Simulation summary

At the r2SCAN+rVV10//rev-vdW-DF2 level, SiCl₂SiCl₃(a) → SiCl₃(a) + SiCl₂(a) at the Si-terminated MoSi₂(112) surface, tetragonal polymorph (remark: not checked against measurements) shows a ΔE of reaction with adsorbates at infinite separation of -0.58 eV.
At the rev-vdW-DF2 level, an ordered monolayer of the thiol C2H6S (R-SH → RS* + H*, R = ethyl, H* on a surface anion) on WO₃(001) (monoclinic, clean surface) (3.69 molecules/nm², 2 per cell) (remark: not checked against measurements; protons moved, so the layer isn't quite the equation's product) shows a grafting energy per molecule from the vapour onto the ungrafted surface (favourable when negative) of -1.10 eV and an energy change per unit area on reaction of the gas with the uncoated surface (negative if energy is released) of -4.1 eV/nm².
According to HSE06 (partly with r2SCAN force constants) + T-matrix and Boltzmann transport, Nb on Ga's site in beta-Ga2O3 in C2/m (octahedral Ga site, charge +2, no free-carrier scattering, 1e20 defects/cm³, averaged over directions) (remark: the same calculation in r2SCAN missed its lab check on dopants that give free carriers; the defect's scattering is probably a little low) has a thermal conductivity (lattice part, 200 K) of 20.4 W m⁻¹ K⁻¹, a thermal conductivity (lattice part, 400 K) of 10.1 W m⁻¹ K⁻¹ and a thermal conductivity (lattice part, 600 K) of 6.90 W m⁻¹ K⁻¹.
According to optB88-vdW//rev-vdW-DF2, Zn(C₂H₅)₂(ads) → Zn(C₂H₅)(ads) + C₂H₅(ads) on Zn-covered Ir(111), initial Zn coverage 15.5 atoms nm⁻² (1.03 nm² surface supercell) (remark: the same calculation in rev-vdW-DF2 missed its lab check on clean surfaces' barriers) has an Ea from the adsorbed reactant of 0.19 eV, an Ea,app (from the gas-phase reactant) of -0.38 eV and a change in transition-state energy from the clean surface, with both energies relative to the gas of 1.42 eV.
According to a collision-limit estimate on CCSD(T)//PBE0-D3(BJ), the gas-phase reaction AlMeF2 → AlMeF + F (remark: not checked against measurements) has a log10 of the upper limit to the high-pressure-limit rate constant (s⁻¹) at 200 °C of -55.6, a log10 of the upper limit to the high-pressure-limit rate constant (s⁻¹) at 300 °C of -42.8 and a log10 of the upper limit to the high-pressure-limit rate constant (s⁻¹) at 400 °C of -33.9.
At the CCSD(T)//ωB97X-D3(BJ) level, the gas-phase dissociation AlMe(NMe2) → AlMe + NMe2 (remark: not checked against measurements) shows a BDE at 0 K of 2.40 eV.
According to ωB97M-V/SMD//B3LYP-D4, the second transition state in the aqueous cleavage of the Si-O bond of Si(CH3)3-OH (a cluster model of a low-k organosilicate) by F⁻ (3 further explicit waters, etchant at 1 mol/L, associative path; at this point: Si-O breaks) has a Si-O Wiberg bond order (bond to the leaving group) of 0.09, an IAO atomic charge at the Si centre of 1.63 e and an IAO charge on the leaving O of -0.94 e.
According to DD-RSH-CAM, interstitial Zn in zinc-blende GeSi has a r_min(Zn–Si), charge state q = +2 of 2.50 Å, a r_min(Zn–Si), charge state q = +1 of 2.49 Å and a r_min(Zn–Si), charge state q = 0 of 2.47 Å.
According to LC-ωPBE-D3(BJ)/SMD//B3LYP-D4, the aqueous cleavage of the B-O bond of [B(OH)3-OSiH3]⁻ (a cluster model of borosilicate glass) by acid hydrolysis with H3O⁺ (3 further explicit waters, etchant at 1 mol/L, dissociative path) (remark: this method missed its lab check) has a reactant-complex free energy at 25 °C, referenced to the free reactants of -17.3 kJ/mol, a Gibbs energy of the first transition state relative to the separated reactants (B-O breaks, 25 °C) of 10.2 kJ/mol, a Gibbs free energy of the intermediate (bond cleaved, nothing in its place) relative to the separated reactants at 25 °C of -28.5 kJ/mol, a ΔG‡(TS2) with respect to the separated reactants for B–O bond formation at 25 °C of 4.1 kJ/mol and a Gibbs free energy of the product complex relative to the separated reactants at 25 °C of -4.2 kJ/mol.
At the r2SCAN + Boltzmann transport level, orthorhombic BTa in Cmcm, #63 (remark: this method missed its lab check) shows a ρph along the a axis at 373 K of 15.7 μΩ·cm, a b-axis phonon-limited resistivity at 373 K of 10.9 μΩ·cm, an electrical resistivity due to phonon scattering at 373 K, current along c of 10.5 μΩ·cm and a phonon-limited electrical resistivity at 373 K, averaged over directions of 12.0 μΩ·cm.
According to ωB97M-V//ωB97X-D3(BJ), the gas-phase dissociation ReMe3⁺ → ReMe2 + CH3⁺ (remark: not checked against measurements) has a dissociation energy D_0 of 5.73 eV.
According to r2SCAN+rVV10, H-terminated Si(110) (one H per top Si atom) with 9.6 H per nm² replaced by Cl (surface unit cell of 1.25 nm²) (remark: this method missed its lab check on level shifts) has a vacuum-level shift ΔE_vac from the unmodified surface, with the slab-interior potential as reference of 1.23 eV.
According to r2SCAN+rVV10, a freestanding (111)-oriented HfO₂ thin film 5 cation layers thick, cut from the ferroelectric orthorhombic Pca2_1 phase (polarized along c, with F⁻ adsorbates on the positive surface and fluorine substituted for oxygen on the negative, each at a coverage of 1 per 45 Å²) (remark: not checked against measurements) has a γ_surf (mean of both faces, relative to the crystal and free HF and H2O at 0 K) of 1.12 J m-2, an excess energy over the bulk monoclinic (P21/c) polymorph and free HF and H₂O molecules at 0 K of 358.9 meV per cation, an E(parent bulk) − E(monoclinic P21/c bulk) of 44.8 meV per cation, a total-energy change from the pristine slab per charge pair introduced at the surfaces, with HF as reactant and H₂O as product (negative = exothermic) of -3.603 eV, a vacuum level (VL) offset of the +P face with respect to the −P face of 0.65 eV and an ionisation potential shift relative to the clean slab (measured from the bulk valence band maximum, averaged over the two faces) of 0.21 eV.
At the CCSD(T)//ωB97X-D3(BJ) level, the gas-phase dissociative electron attachment e⁻ + BCl(NH3) → B(NH3)⁻ (as loosely held pieces) + Cl (remark: not checked against measurements) shows a 0 K thermochemical threshold energy of 1.22 eV.
According to r2SCAN+rVV10//rev-vdW-DF2, the reaction Ti(N(CH3)2)2Cl* → Ti(N(CH3)2)Cl* + N(CH3)2* on Al-terminated γ-TiAl(110) (remark: this method puts whole depositions too far uphill; the energy of spin polarization is rev-vdW-DF2's; the slab's lower magnetic state isn't used) has a ΔE of reaction with adsorbates at infinite separation of 0.32 eV.
According to RPBE//rev-vdW-DF2, the reaction RuF5* → RuF4* + F* on Ru(0001) has an Ea from the adsorbed reactant of 0.26 eV and an Ea,app (from the gas-phase reactant) of -2.56 eV.